Computed values

Calculations on ordered ScGa2Al0.5In0.5O6 in C2 (+2% [100] uniaxial strain, lateral dimensions fixed) with DD-r2SCANH yield a calculated electronic band gap of 5.44 eV.